Relaxed structures from a DFT study of Li on Ga's site next to interstitial Be in GaN (P63mc)

They can include metastable forms and reference structures, such as a clean host or a free molecule. Learned potentials proposed many of the starting structures, and made any amorphous part.

A periodic cell (BeGa149LiN150, charge +1, net moment 1 μB), relaxed in HSE06:
301
Lattice="15.9242 0 0 -7.9621 13.7908 0 0 0 15.534" pbc="T T T"
Ga 6.367 1.838 0
Ga 9.55 1.838 0
Ga 4.775 4.596 0
Ga 3.182 7.354 0.001
Ga 6.366 7.352 0
Ga 4.777 10.114 -0.001
Ga -0.003 12.87 0.001
Ga 3.185 12.871 -0.001
N 0 1.837 1.949
N 12.736 1.83 1.95
N -1.604 4.576 1.942
N 1.59 4.596 1.949
N 11.139 4.59 1.948
N -3.198 7.348 1.94
N -0.025 7.292 1.903
N 9.544 7.353 1.948
N -4.801 10.115 1.942
N -1.66 10.124 1.903
N 7.952 10.115 1.95
N -6.371 12.873 1.949
N -3.187 12.871 1.949
N 3.184 1.839 1.95
N 6.37 1.835 1.956
N 9.549 1.832 1.955
N 4.773 4.6 1.956
N 7.956 4.594 1.952
N 3.178 7.365 1.968
N 6.361 7.354 1.955
N 1.55 10.089 1.989
N 4.773 10.117 1.963
N 0.005 12.861 1.968
N 3.185 12.866 1.963
N 6.37 12.872 1.952
Ga -0.127 9.121 2.372
Ga 1.592 0.92 2.586
Ga 4.774 0.92 2.587
Ga 7.958 0.919 2.598
Ga 11.145 0.926 2.586
Ga 14.333 0.921 2.587
Ga -0.003 3.673 2.583
Ga 3.183 3.675 2.587
Ga 6.366 3.676 2.59
Ga 9.546 3.674 2.587
Ga 12.728 3.666 2.583
Ga -1.625 6.402 2.572
Ga 1.589 6.427 2.583
Ga 4.774 6.433 2.598
Ga 7.954 6.431 2.587
Ga 11.131 6.427 2.581
Ga -3.231 9.184 2.572
Ga 3.22 9.187 2.599
Ga 6.373 9.19 2.586
Ga 9.539 9.191 2.583
Ga -4.783 11.953 2.583
Ga -1.603 11.954 2.583
Ga 1.604 11.986 2.599
Ga 4.788 11.959 2.596
Ga 7.963 11.954 2.587
Li 1.35 9.974 3.88
N -0.253 9.048 4.394
N 1.596 0.922 4.539
N 4.78 0.918 4.539
N 11.14 0.909 4.54
N 14.334 0.923 4.54
N 0.001 3.682 4.537
N 3.185 3.681 4.539
N 6.363 3.675 4.543
N 9.546 3.668 4.541
N 12.729 3.668 4.537
N -1.618 6.413 4.526
N 1.591 6.448 4.535
N 7.949 6.434 4.541
N 11.133 6.428 4.535
N -3.218 9.184 4.526
N 6.357 9.194 4.54
N 9.54 9.19 4.537
N -1.583 11.945 4.535
N -4.773 11.952 4.537
N 4.791 11.961 4.546
N 7.966 11.953 4.54
N 7.974 0.877 4.551
N 4.746 6.468 4.551
N 3.067 9.309 4.623
N 1.632 11.793 4.623
Ga 0.005 1.841 5.176
Ga 3.188 1.841 5.176
Ga 6.377 1.827 5.178
Ga 9.548 1.832 5.183
Ga 12.739 1.833 5.18
Ga -1.602 4.574 5.178
Ga 1.597 4.597 5.176
Ga 4.77 4.61 5.178
Ga 7.956 4.594 5.178
Ga 11.137 4.59 5.176
Ga -3.204 7.345 5.172
Ga -0.016 7.287 5.185
Ga 3.153 7.415 5.199
Ga 6.36 7.354 5.183
Ga 9.543 7.351 5.176
Ga -4.802 10.117 5.178
Ga -1.66 10.134 5.185
Ga 4.795 10.126 5.185
Ga 7.956 10.117 5.18
Ga 0.035 12.815 5.199
Ga -6.366 12.875 5.176
Ga -3.183 12.876 5.176
Ga 3.204 12.881 5.185
Ga 6.384 12.88 5.183
Be 2.136 10.427 5.584
N 0.004 1.843 7.127
N 3.188 1.841 7.128
N 6.373 1.838 7.129
N 9.557 1.839 7.133
N 12.743 1.842 7.13
N -1.59 4.603 7.127
N 1.595 4.604 7.127
N 4.778 4.601 7.129
N 7.962 4.598 7.13
N 11.147 4.597 7.127
N -3.183 7.357 7.122
N 0.01 7.367 7.117
N 3.187 7.365 7.144
N 6.371 7.358 7.133
N 9.554 7.356 7.127
N -4.771 10.114 7.127
N -1.578 10.117 7.117
N 4.789 10.12 7.137
N 7.967 10.116 7.13
N 1.66 10.153 7.104
N -6.365 12.873 7.127
N -3.178 12.871 7.127
N 0.009 12.87 7.144
N 3.196 12.879 7.137
N 6.377 12.876 7.133
Ga 0.046 9.221 7.719
Ga 1.596 0.922 7.765
Ga 4.78 0.922 7.765
Ga 7.963 0.923 7.769
Ga 11.152 0.929 7.773
Ga 14.337 0.925 7.768
Ga 0.003 3.68 7.764
Ga 3.187 3.679 7.765
Ga 6.37 3.678 7.765
Ga 9.554 3.679 7.767
Ga 12.74 3.682 7.765
Ga -1.59 6.443 7.763
Ga 1.599 6.437 7.771
Ga 4.78 6.436 7.769
Ga 7.963 6.435 7.767
Ga 11.145 6.435 7.762
Ga -3.178 9.193 7.763
Ga 3.207 9.191 7.799
Ga 6.38 9.195 7.773
Ga 9.558 9.193 7.765
Ga -4.774 11.954 7.764
Ga -1.588 11.958 7.771
Ga 1.601 11.973 7.799
Ga 4.789 11.96 7.779
Ga 7.969 11.955 7.768
N 1.594 0.921 9.717
N 4.779 0.92 9.717
N 7.963 0.921 9.721
N 11.149 0.922 9.724
N 14.334 0.922 9.72
N 0.002 3.679 9.715
N 3.186 3.679 9.717
N 6.369 3.678 9.718
N 9.554 3.678 9.719
N 12.74 3.68 9.716
N -1.587 6.441 9.712
N 1.595 6.439 9.72
N 4.779 6.437 9.721
N 7.962 6.436 9.719
N 11.147 6.436 9.713
N -3.178 9.196 9.712
N 0.017 9.204 9.686
N 3.193 9.196 9.739
N 6.372 9.195 9.724
N 9.557 9.194 9.716
N -4.775 11.954 9.715
N -1.589 11.954 9.72
N 1.598 11.958 9.739
N 4.781 11.955 9.728
N 7.965 11.953 9.72
Ga -1.59 4.598 10.347
Ga -3.186 7.355 10.344
Ga 0.004 7.366 10.342
Ga -4.776 10.115 10.347
Ga -1.582 10.112 10.342
Ga 0.003 1.841 10.353
Ga 3.186 1.84 10.353
Ga 6.37 1.841 10.355
Ga 9.555 1.841 10.358
Ga 12.742 1.842 10.356
Ga 1.593 4.597 10.352
Ga 4.778 4.597 10.355
Ga 7.961 4.597 10.355
Ga 11.146 4.598 10.352
Ga 3.19 7.354 10.361
Ga 6.371 7.355 10.358
Ga 9.554 7.355 10.352
Ga 1.597 10.117 10.362
Ga 4.786 10.117 10.368
Ga 7.966 10.115 10.356
Ga -6.367 12.874 10.353
Ga -3.185 12.873 10.352
Ga 0.001 12.877 10.361
Ga 3.192 12.878 10.368
Ga 6.375 12.875 10.358
N 0 1.839 12.306
N 3.185 1.839 12.306
N 6.369 1.838 12.309
N 9.553 1.837 12.311
N 12.738 1.837 12.309
N -1.594 4.593 12.299
N 1.592 4.596 12.304
N 4.776 4.598 12.309
N 7.96 4.596 12.308
N 11.144 4.595 12.304
N -3.191 7.352 12.295
N -0.001 7.358 12.302
N 3.186 7.357 12.313
N 6.367 7.355 12.311
N 9.551 7.354 12.304
N -4.782 10.115 12.299
N -1.591 10.112 12.302
N 1.59 10.113 12.317
N 4.776 10.115 12.32
N 7.959 10.114 12.309
N -6.37 12.872 12.306
N -3.187 12.873 12.304
N 0.002 12.872 12.313
N 3.185 12.871 12.32
N 6.369 12.872 12.311
Ga 1.592 0.92 12.941
Ga 4.776 0.921 12.942
Ga 7.96 0.921 12.947
Ga 11.146 0.921 12.947
Ga 14.332 0.921 12.942
Ga -0.001 3.676 12.938
Ga 3.185 3.677 12.942
Ga 6.368 3.677 12.944
Ga 9.551 3.677 12.942
Ga 12.736 3.676 12.938
Ga -1.601 6.431 12.922
Ga 1.595 6.432 12.932
Ga 4.777 6.434 12.947
Ga 7.96 6.434 12.942
Ga 11.141 6.433 12.936
Ga -3.194 9.19 12.922
Ga -0.003 9.193 12.941
Ga 3.184 9.194 12.948
Ga 6.37 9.193 12.947
Ga 9.551 9.192 12.938
Ga -4.779 11.953 12.938
Ga -1.595 11.957 12.932
Ga 1.592 11.953 12.948
Ga 4.78 11.954 12.95
Ga 7.963 11.953 12.942
N 1.591 0.919 14.895
N 4.775 0.92 14.896
N 7.959 0.914 14.903
N 11.142 0.915 14.902
N 14.33 0.919 14.897
N -0.003 3.676 14.892
N 3.184 3.676 14.896
N 6.365 3.676 14.899
N 9.548 3.674 14.897
N 12.731 3.671 14.892
N -1.61 6.423 14.875
N 1.598 6.43 14.888
N 4.771 6.437 14.903
N 7.955 6.433 14.897
N 11.137 6.43 14.891
N -3.206 9.186 14.875
N -0.012 9.188 14.911
N 3.177 9.196 14.912
N 6.363 9.193 14.902
N 9.544 9.191 14.892
N 1.589 11.945 14.912
N -4.78 11.951 14.892
N -1.596 11.96 14.888
N 4.775 11.952 14.906
N 7.96 11.952 14.897
Ga -0.001 1.837 15.529
Ga 3.183 1.838 15.53
Ga 12.737 1.835 15.529
Ga -1.601 4.585 15.52
Ga 1.591 4.59 15.527
Ga 7.957 4.595 15.532
Ga 11.14 4.592 15.527
Ga -3.197 7.349 15.516
Ga -0.011 7.319 15.479
Ga 9.546 7.352 15.527
Ga -4.793 10.113 15.52
Ga -1.63 10.122 15.479
Ga 1.587 10.111 15.53
Ga 7.957 10.114 15.529
Ga -6.372 12.872 15.529
Ga -3.192 12.875 15.527
Ga 6.372 12.873 15.532

A periodic cell (BeGa149LiN150, charge +1, net moment 1 μB), relaxed in DD-r2SCAN (18.4% exact exchange):
301
Lattice="15.8551 0 0 -7.9275 13.7309 0 0 0 15.4707" pbc="T T T"
Ga 3.17 1.831 -0.001
Ga 6.34 1.831 0.003
Ga 9.51 1.831 0.002
Ga 4.755 4.576 0.003
Ga 7.924 4.576 0
Ga 3.17 7.322 0.003
Ga 6.34 7.321 0.002
Ga 4.758 10.071 0.001
Ga -0.002 12.816 0.003
Ga 3.173 12.816 0.001
Ga 6.346 12.818 0.001
N 0.001 1.83 1.943
N 3.171 1.832 1.944
N 9.509 1.825 1.949
N 12.682 1.823 1.944
N -1.595 4.557 1.936
N 1.585 4.577 1.943
N 7.923 4.575 1.946
N 11.092 4.571 1.943
N -3.182 7.317 1.935
N -0.023 7.261 1.897
N 6.335 7.323 1.949
N 9.504 7.322 1.943
N -4.779 10.072 1.936
N -1.651 10.081 1.897
N 7.919 10.072 1.944
N -6.342 12.817 1.943
N -3.172 12.816 1.943
N 6.344 12.817 1.946
N 6.343 1.828 1.95
N 4.754 4.58 1.95
N 3.166 7.333 1.962
N 1.546 10.047 1.982
N 4.754 10.074 1.957
N 0.006 12.806 1.962
N 3.173 12.812 1.957
Ga -0.123 9.083 2.361
Ga 1.587 0.916 2.578
Ga 4.754 0.917 2.579
Ga 7.925 0.916 2.59
Ga 11.098 0.923 2.578
Ga 14.273 0.917 2.579
Ga -0.001 3.658 2.575
Ga 3.171 3.66 2.579
Ga 6.339 3.66 2.582
Ga 9.506 3.659 2.579
Ga 12.674 3.651 2.575
Ga -1.616 6.374 2.565
Ga 1.583 6.399 2.575
Ga 4.755 6.406 2.59
Ga 7.921 6.404 2.579
Ga 11.084 6.4 2.573
Ga -3.215 9.145 2.565
Ga 3.208 9.148 2.591
Ga 6.348 9.151 2.578
Ga 9.499 9.151 2.575
Ga -4.761 11.901 2.575
Ga -1.595 11.903 2.575
Ga 1.598 11.936 2.591
Ga 4.769 11.908 2.588
Ga 7.93 11.902 2.579
Li 1.346 9.932 3.866
N -0.251 9.009 4.378
N 1.59 0.918 4.522
N 4.76 0.915 4.522
N 7.94 0.875 4.534
N 11.093 0.907 4.523
N 14.273 0.92 4.524
N 0.002 3.667 4.521
N 3.172 3.666 4.522
N 6.337 3.659 4.527
N 9.506 3.653 4.524
N 12.675 3.653 4.52
N -1.608 6.387 4.511
N 1.586 6.42 4.519
N 4.727 6.44 4.534
N 7.916 6.406 4.524
N 11.087 6.401 4.518
N -3.201 9.145 4.511
N 6.332 9.154 4.523
N 9.5 9.151 4.52
N -4.751 11.9 4.521
N -1.575 11.895 4.519
N 4.771 11.909 4.53
N 7.933 11.901 4.524
N 3.057 9.267 4.604
N 1.626 11.746 4.604
Ga 0.006 1.834 5.157
Ga 3.176 1.834 5.158
Ga 6.35 1.82 5.159
Ga 9.508 1.825 5.164
Ga 12.685 1.826 5.161
Ga -1.594 4.556 5.159
Ga 1.592 4.577 5.157
Ga 4.751 4.59 5.159
Ga 7.923 4.575 5.16
Ga 11.09 4.571 5.157
Ga -3.188 7.314 5.154
Ga -0.014 7.253 5.169
Ga 6.334 7.322 5.164
Ga 9.503 7.32 5.157
Ga 3.141 7.382 5.18
Ga -4.78 10.074 5.159
Ga -1.654 10.093 5.169
Ga 4.777 10.081 5.166
Ga 7.924 10.073 5.161
Ga -6.337 12.82 5.157
Ga -3.168 12.822 5.157
Ga 0.036 12.761 5.18
Ga 3.191 12.828 5.166
Ga 6.357 12.825 5.164
Be 2.128 10.383 5.565
N 0.005 1.835 7.1
N 3.176 1.834 7.101
N 6.347 1.831 7.102
N 9.517 1.831 7.106
N 12.689 1.835 7.102
N -1.581 4.584 7.1
N 1.589 4.584 7.1
N 4.759 4.582 7.102
N 7.929 4.578 7.103
N 11.1 4.578 7.1
N -3.167 7.326 7.095
N 0.011 7.335 7.092
N 3.175 7.333 7.117
N 6.344 7.327 7.106
N 9.514 7.324 7.1
N -4.749 10.07 7.1
N -1.57 10.074 7.092
N 1.652 10.108 7.081
N 4.769 10.076 7.11
N 7.933 10.072 7.102
N -6.336 12.818 7.1
N -3.163 12.816 7.1
N 0.01 12.815 7.117
N 3.182 12.824 7.11
N 6.35 12.821 7.106
Ga 1.59 0.919 7.736
Ga 4.76 0.918 7.736
Ga 7.93 0.92 7.74
Ga 11.105 0.925 7.744
Ga 14.276 0.921 7.739
Ga 0.004 3.665 7.735
Ga 3.175 3.664 7.736
Ga 6.343 3.663 7.736
Ga 9.514 3.664 7.738
Ga 12.686 3.666 7.736
Ga -1.582 6.416 7.735
Ga 1.594 6.41 7.743
Ga 4.761 6.408 7.74
Ga 7.929 6.408 7.738
Ga 11.098 6.408 7.733
Ga -3.163 9.154 7.735
Ga 0.047 9.181 7.692
Ga 6.353 9.155 7.744
Ga 9.518 9.154 7.736
Ga -4.752 11.903 7.735
Ga -1.58 11.907 7.743
Ga 4.77 11.908 7.749
Ga 7.935 11.903 7.739
Ga 3.194 9.151 7.771
Ga 1.594 11.922 7.771
N 1.588 0.918 9.679
N 4.759 0.917 9.68
N 7.93 0.918 9.684
N 11.102 0.918 9.687
N 14.273 0.918 9.682
N 0.003 3.664 9.677
N 3.173 3.664 9.68
N 6.343 3.663 9.68
N 9.514 3.663 9.681
N 12.686 3.665 9.679
N -1.579 6.414 9.675
N 1.59 6.412 9.683
N 4.759 6.409 9.684
N 7.929 6.409 9.681
N 11.1 6.409 9.675
N -3.163 9.157 9.675
N 0.018 9.165 9.65
N 3.18 9.157 9.703
N 6.346 9.156 9.687
N 9.516 9.155 9.679
N -4.753 11.902 9.677
N -1.581 11.902 9.683
N 1.592 11.907 9.703
N 4.761 11.903 9.69
N 7.931 11.902 9.682
Ga 0.004 1.833 10.313
Ga 3.173 1.833 10.313
Ga 6.343 1.833 10.316
Ga 9.515 1.834 10.318
Ga 12.688 1.835 10.316
Ga -1.582 4.579 10.308
Ga 1.588 4.577 10.312
Ga 4.759 4.578 10.316
Ga 7.928 4.578 10.315
Ga 11.099 4.578 10.312
Ga -3.171 7.324 10.305
Ga 0.005 7.334 10.304
Ga 3.177 7.322 10.322
Ga 6.345 7.324 10.318
Ga 9.514 7.324 10.312
Ga -4.754 10.072 10.308
Ga -1.574 10.069 10.304
Ga 1.592 10.073 10.323
Ga 4.766 10.074 10.328
Ga 7.932 10.072 10.316
Ga -6.339 12.818 10.313
Ga -3.17 12.818 10.312
Ga 0.002 12.822 10.322
Ga 3.18 12.822 10.328
Ga 6.349 12.82 10.319
N -3.176 7.321 12.247
N 0.001 1.831 12.258
N 3.172 1.832 12.258
N 6.343 1.831 12.261
N 9.513 1.83 12.263
N 12.684 1.83 12.261
N -1.586 4.574 12.251
N 1.586 4.576 12.256
N 4.757 4.578 12.261
N 7.926 4.577 12.26
N 11.097 4.576 12.256
N 0 7.326 12.255
N 3.174 7.326 12.266
N 6.341 7.324 12.263
N 9.511 7.323 12.256
N -4.76 10.071 12.251
N -1.583 10.068 12.255
N 1.585 10.069 12.27
N 4.757 10.071 12.272
N 7.926 10.071 12.261
N -6.341 12.817 12.258
N -3.172 12.817 12.256
N 0.003 12.817 12.266
N 3.172 12.816 12.272
N 6.343 12.817 12.263
Ga 1.587 0.917 12.89
Ga 4.756 0.917 12.892
Ga 7.927 0.918 12.897
Ga 11.099 0.918 12.897
Ga 14.271 0.917 12.892
Ga 0 3.661 12.888
Ga 3.172 3.661 12.892
Ga 6.342 3.662 12.894
Ga 9.511 3.662 12.892
Ga 12.682 3.661 12.888
Ga -1.592 6.403 12.872
Ga 1.589 6.405 12.882
Ga 4.758 6.407 12.897
Ga 7.927 6.407 12.892
Ga 11.094 6.406 12.886
Ga -3.179 9.151 12.872
Ga -0.001 9.154 12.891
Ga 3.172 9.154 12.898
Ga 6.344 9.153 12.897
Ga 9.511 9.153 12.888
Ga -4.757 11.901 12.888
Ga -1.587 11.906 12.882
Ga 1.586 11.902 12.898
Ga 4.76 11.903 12.9
Ga 7.93 11.901 12.892
N 1.586 0.916 14.836
N 4.756 0.917 14.838
N 7.926 0.911 14.845
N 11.095 0.912 14.844
N 14.269 0.915 14.838
N -0.001 3.661 14.834
N 3.172 3.661 14.838
N 6.339 3.66 14.841
N 9.508 3.658 14.838
N 12.677 3.656 14.833
N -1.602 6.395 14.817
N 1.592 6.402 14.829
N 4.752 6.409 14.845
N 7.922 6.406 14.838
N 11.09 6.403 14.832
N -3.19 9.147 14.817
N 6.337 9.153 14.844
N 9.504 9.151 14.833
N -4.758 11.9 14.834
N -1.587 11.909 14.829
N 4.756 11.9 14.848
N 7.927 11.9 14.838
N -0.01 9.148 14.853
N 3.165 9.156 14.854
N 1.584 11.894 14.853
Ga -0.01 7.287 15.419
Ga -1.622 10.079 15.419
Ga 0.001 1.83 15.468
Ga 12.683 1.828 15.468
Ga -1.593 4.565 15.46
Ga 1.586 4.57 15.467
Ga 11.093 4.573 15.467
Ga -3.182 7.317 15.456
Ga 9.506 7.321 15.467
Ga -4.771 10.07 15.46
Ga 1.582 10.068 15.469
Ga 7.924 10.071 15.468
Ga -6.343 12.817 15.468
Ga -3.177 12.82 15.467

A periodic cell (BeGa149LiN150, charge +1, net moment 1 μB), relaxed in HSEsol:
301
Lattice="15.8109 0 0 -7.9054 13.6926 0 0 0 15.4283" pbc="T T T"
Ga 3.161 1.826 -0.001
Ga 6.322 1.826 0.003
Ga 9.482 1.826 0.002
Ga 4.741 4.564 0.003
Ga 7.902 4.563 0
Ga 3.16 7.302 0.004
Ga 6.321 7.301 0.002
Ga 1.576 10.039 0
Ga 4.743 10.043 0.002
Ga -0.002 12.78 0.004
Ga 3.163 12.78 0.002
Ga 6.327 12.782 0.001
N 0 1.825 1.938
N 3.162 1.827 1.939
N 6.325 1.823 1.945
N 9.482 1.82 1.943
N 12.646 1.818 1.939
N -1.591 4.544 1.93
N 1.58 4.564 1.937
N 4.74 4.568 1.945
N 7.9 4.562 1.941
N 11.061 4.558 1.937
N -0.024 7.239 1.892
N -3.174 7.297 1.929
N 6.316 7.303 1.943
N 9.477 7.301 1.937
N -4.767 10.044 1.93
N 7.896 10.044 1.938
N -1.649 10.054 1.892
N -6.326 12.782 1.938
N -3.164 12.781 1.937
N 6.326 12.781 1.941
N 3.156 7.313 1.957
N 1.539 10.018 1.977
N 4.739 10.046 1.951
N 0.005 12.771 1.957
N 3.163 12.775 1.951
Ga -0.127 9.056 2.365
Ga 1.582 0.914 2.57
Ga 4.74 0.914 2.572
Ga 7.902 0.913 2.583
Ga 11.066 0.92 2.571
Ga 14.232 0.915 2.572
Ga -0.002 3.648 2.568
Ga 3.161 3.65 2.572
Ga 9.479 3.649 2.572
Ga 12.638 3.641 2.568
Ga 6.321 3.65 2.575
Ga -1.612 6.357 2.558
Ga 1.578 6.381 2.568
Ga 4.741 6.388 2.583
Ga 7.898 6.386 2.572
Ga 11.053 6.382 2.566
Ga -3.207 9.12 2.558
Ga 3.197 9.123 2.584
Ga 6.329 9.125 2.571
Ga 9.471 9.126 2.568
Ga -4.748 11.869 2.568
Ga -1.591 11.87 2.568
Ga 1.592 11.901 2.585
Ga 4.755 11.875 2.58
Ga 7.907 11.869 2.572
Li 1.342 9.904 3.856
N -0.247 8.987 4.367
N 1.585 0.916 4.51
N 4.747 0.913 4.51
N 7.917 0.872 4.522
N 11.061 0.905 4.511
N 14.232 0.918 4.511
N 6.319 3.649 4.514
N 9.479 3.643 4.512
N 12.639 3.643 4.508
N 0.002 3.657 4.508
N 3.163 3.656 4.51
N -1.605 6.369 4.498
N 1.581 6.403 4.506
N 4.713 6.422 4.522
N 7.894 6.389 4.512
N 11.055 6.384 4.506
N -3.192 9.12 4.498
N 6.313 9.128 4.51
N 9.474 9.126 4.508
N -4.738 11.868 4.508
N -1.571 11.862 4.506
N 4.757 11.876 4.517
N 7.91 11.868 4.511
N 3.048 9.241 4.59
N 1.62 11.713 4.591
Ga 0.006 1.829 5.143
Ga 3.166 1.829 5.144
Ga 6.332 1.815 5.145
Ga 12.649 1.821 5.147
Ga -1.589 4.543 5.145
Ga 1.587 4.566 5.143
Ga 4.737 4.578 5.145
Ga 7.9 4.562 5.146
Ga 11.059 4.558 5.143
Ga -3.179 7.294 5.14
Ga 9.476 7.3 5.143
Ga -4.766 10.047 5.145
Ga 7.901 10.046 5.147
Ga -6.32 12.785 5.143
Ga -3.159 12.785 5.143
Ga 9.481 1.82 5.15
Ga -0.013 7.241 5.152
Ga 6.316 7.302 5.15
Ga 3.132 7.362 5.166
Ga -1.642 10.062 5.152
Ga 4.762 10.054 5.152
Ga 0.035 12.725 5.166
Ga 3.181 12.791 5.152
Ga 6.339 12.789 5.15
Be 2.12 10.354 5.548
N 0.004 1.83 7.081
N 3.166 1.829 7.081
N 6.328 1.826 7.082
N 9.49 1.827 7.086
N 12.653 1.83 7.083
N -1.578 4.571 7.08
N 1.584 4.572 7.08
N 4.745 4.569 7.082
N 7.906 4.566 7.083
N 11.068 4.565 7.08
N -3.159 7.305 7.075
N 0.01 7.315 7.072
N 3.165 7.313 7.096
N 6.326 7.307 7.086
N 9.487 7.304 7.08
N -4.737 10.042 7.08
N -1.566 10.046 7.072
N 4.754 10.048 7.09
N 7.91 10.044 7.083
N 1.647 10.08 7.064
N -6.319 12.783 7.081
N -3.155 12.78 7.08
N 0.009 12.779 7.097
N 3.172 12.788 7.09
N 6.332 12.785 7.087
Ga 1.585 0.916 7.714
Ga 4.746 0.916 7.715
Ga 7.907 0.917 7.719
Ga 11.073 0.923 7.723
Ga 14.235 0.919 7.718
Ga 0.004 3.655 7.713
Ga 3.165 3.654 7.715
Ga 6.325 3.653 7.714
Ga 9.487 3.654 7.717
Ga 12.65 3.656 7.715
Ga -1.578 6.398 7.713
Ga 1.588 6.392 7.721
Ga 4.747 6.391 7.719
Ga 7.907 6.39 7.717
Ga 11.067 6.391 7.711
Ga -3.154 9.129 7.713
Ga 3.184 9.126 7.75
Ga 6.335 9.13 7.723
Ga 9.491 9.129 7.715
Ga 0.045 9.156 7.671
Ga -4.739 11.87 7.714
Ga -1.576 11.873 7.721
Ga 1.589 11.889 7.75
Ga 4.755 11.875 7.728
Ga 7.912 11.87 7.718
N -1.576 6.396 9.649
N 11.068 6.391 9.648
N -3.155 9.132 9.649
N 0.017 9.139 9.624
N 1.583 0.915 9.652
N 4.746 0.915 9.653
N 7.907 0.915 9.657
N 11.07 0.916 9.66
N 14.232 0.916 9.655
N 0.003 3.654 9.65
N 3.164 3.654 9.653
N 6.325 3.653 9.653
N 9.487 3.653 9.655
N 12.65 3.654 9.652
N 1.584 6.394 9.656
N 4.745 6.392 9.657
N 7.906 6.391 9.655
N 3.171 9.131 9.676
N 6.327 9.131 9.66
N 9.489 9.13 9.652
N -4.741 11.869 9.651
N -1.577 11.869 9.656
N 1.587 11.874 9.676
N 4.747 11.87 9.664
N 7.908 11.869 9.656
Ga 0.003 1.828 10.285
Ga 3.164 1.828 10.285
Ga 6.325 1.828 10.287
Ga 9.487 1.829 10.29
Ga 12.652 1.829 10.288
Ga -1.578 4.566 10.279
Ga 1.583 4.565 10.284
Ga 4.745 4.565 10.287
Ga 7.905 4.565 10.287
Ga 11.068 4.566 10.284
Ga -3.163 7.303 10.276
Ga 0.004 7.314 10.275
Ga 3.168 7.302 10.294
Ga 6.326 7.304 10.29
Ga 9.487 7.303 10.284
Ga -4.741 10.044 10.28
Ga -1.57 10.041 10.275
Ga 1.586 10.045 10.295
Ga 4.752 10.046 10.3
Ga 7.91 10.044 10.288
Ga -6.322 12.783 10.285
Ga -3.162 12.782 10.284
Ga 0.001 12.786 10.294
Ga 3.17 12.787 10.3
Ga 6.33 12.784 10.29
N 0 1.826 12.224
N 3.163 1.827 12.224
N 6.325 1.826 12.227
N 9.486 1.825 12.229
N 12.648 1.825 12.227
N -1.582 4.561 12.218
N 1.581 4.564 12.222
N 4.743 4.566 12.227
N 7.904 4.564 12.226
N 11.065 4.563 12.223
N -3.167 7.301 12.214
N -0.001 7.306 12.221
N 3.164 7.305 12.232
N 6.323 7.304 12.23
N 9.484 7.303 12.223
N -4.748 10.043 12.218
N -1.58 10.04 12.221
N 1.579 10.041 12.236
N 4.743 10.043 12.239
N 7.903 10.042 12.227
N -6.324 12.781 12.224
N -3.164 12.782 12.222
N 0.002 12.781 12.232
N 3.163 12.78 12.239
N 6.325 12.781 12.229
Ga -1.589 6.386 12.837
Ga 1.584 6.387 12.846
Ga -3.17 9.125 12.837
Ga -1.583 11.872 12.846
Ga 1.582 0.914 12.855
Ga 4.743 0.915 12.856
Ga 7.904 0.915 12.861
Ga 11.067 0.915 12.861
Ga 14.231 0.915 12.857
Ga 0 3.651 12.852
Ga 3.163 3.651 12.856
Ga 6.323 3.652 12.859
Ga 9.484 3.652 12.857
Ga 12.646 3.651 12.852
Ga 4.744 6.389 12.861
Ga 7.904 6.389 12.857
Ga 11.063 6.388 12.851
Ga -0.002 9.128 12.856
Ga 3.162 9.129 12.864
Ga 6.326 9.128 12.861
Ga 9.484 9.128 12.852
Ga -4.745 11.868 12.852
Ga 1.581 11.868 12.864
Ga 4.746 11.87 12.865
Ga 7.907 11.868 12.857
N 1.58 0.913 14.795
N 4.742 0.914 14.797
N 7.903 0.909 14.804
N 11.063 0.909 14.803
N 14.229 0.913 14.797
N 9.481 3.648 14.797
N 12.641 3.646 14.792
N -0.002 3.651 14.793
N 3.162 3.651 14.797
N 6.321 3.65 14.8
N -1.598 6.378 14.776
N 1.587 6.385 14.789
N 4.738 6.391 14.804
N 7.899 6.388 14.797
N 11.058 6.386 14.791
N -3.182 9.121 14.776
N -0.011 9.123 14.811
N 3.155 9.131 14.813
N 6.318 9.128 14.803
N 9.477 9.126 14.792
N -4.745 11.867 14.793
N -1.584 11.876 14.789
N 1.579 11.861 14.813
N 4.742 11.867 14.807
N 7.904 11.867 14.797
Ga 0 1.825 15.426
Ga 12.647 1.823 15.426
Ga -1.589 4.553 15.418
Ga 1.581 4.558 15.424
Ga 11.061 4.56 15.424
Ga -3.174 7.297 15.413
Ga -0.011 7.268 15.377
Ga 9.479 7.301 15.424
Ga -4.758 10.042 15.418
Ga 7.901 10.043 15.426
Ga -1.617 10.051 15.377
Ga -6.326 12.781 15.426
Ga -3.169 12.784 15.424
